| Compound | Case | Method | Remark | Lower bound on the uptake rate on Mo(110) relative to that on SiO2 at 150 °C, as log10 | Lower bound on the uptake rate on Mo(110) relative to that on SiO2 at 250 °C, as log10 | Lower bound on the uptake rate on Mo(110) relative to that on SiO2 at 350 °C, as log10 | Upper limit of the common logarithm of the uptake rate on Mo(110) divided by that on SiO2, 150 °C | Upper limit of the common logarithm of the uptake rate on Mo(110) divided by that on SiO2, 250 °C | Upper limit of the common logarithm of the uptake rate on Mo(110) divided by that on SiO2, 350 °C |
|---|---|---|---|---|---|---|---|---|---|
| clean Mo(110) vs. amorphous SiO2 with 4.1 OH/nm² | initial uptake of bis(ethylbenzene)molybdenum after the inhibitor aniline (100 Pa; a full layer wherever it stays), partial pressure of the precursor: 10 Pa | transition-state theory on rev-vdW-DF2//r2SCAN+rVV10 (no better than guessing on published processes) | this method missed its lab check on sticking probabilities; first steps on ideal surfaces, not a film's selectivity; one patch of a glass that a learned potential made; the limits are for a further step that takes 1 s or no time; the slab has a lower form; this approach missed its lab check on selectivity; uptake on Mo(110) is rough; uptake on SiO2 is rough | -20.4 | -16.6 | -14.0 | -18.1 | -12.1 | -7.9 |